Simulation summary

orthorhombic Nb4Ni [Fmmm], external pressure of 4 GPa by r²SCAN → longest Ni bond length in the first coordination shell 2.881 angstrom, ΔV/V -2.094 %
tetragonal Pt2CuAl [P4/mmm] by HSE06 (remark: without LO-TO splitting) → top zone-centre optical mode 245 cm-1
monoclinic RbTlPdF3Br [Pm], biaxially strained by -2% in the (001) plane by vdW-DF → calculated energy band gap 1.0 eV
trigonal InAl2P3 [P3m1] by r²SCAN → wavenumber of the lowest-lying optical phonon at the Brillouin zone centre (negative if imaginary) 69.21 cm-1, lattice thermal conductivity at room temperature, averaged over x, y and z 36.41 W m⁻¹ K⁻¹, lattice contribution to the thermal conductivity normal to the c axis at room temperature 44.50 W m⁻¹ K⁻¹, c-axis phonon thermal conductivity κ_ph at room temperature 20.22 W m⁻¹ K⁻¹, Tr(κ_L)/3 at room temperature with zero isotopic mass variance 36.50 W m⁻¹ K⁻¹
orthorhombic In3GaP2As2 [Amm2], sheared by +3.38% between the [100] and [010] axes by PBEsol (remark: doubtful: the differences between the cells may be largely numerical noise or rounding; without LO-TO splitting) → top zone-centre optical mode 324 cm-1
monoclinic Mg2Nb2O7 [C2/m] by SCAN+rVV10 → electron band mass 1.94 m_0
hexagonal Hf4InGaC2 [P-6m2] by LDA → cell volume per atom 16 Å^3/atom
CaZnBr2 [R-3m] by r²SCAN (remark: doubtful: two programs disagree under PBEsol) → cell volume per atom 37 Å^3/atom
hexagonal VNbC2 [P-6m2] by rMS-RPBEl → density of states N(E) averaged over approximately E_F ± 0.2 eV 0.582 states/eV per atom, mean Fermi speed 4.445 10⁵ m/s
NiPt2Ag3Bi6 [R-3] by AM05 → density of states N(E) averaged over approximately E_F ± 0.4 eV 0.386 states/eV per atom
rhombohedral CoNiGeSi3 [R3m] by SevenNet-l3i5 (machine-learned potential) → compression modulus 160 GPa
trigonal Nb3SnS7Se [P3m1] by LDA → formation energy per atom -0.9 eV per atom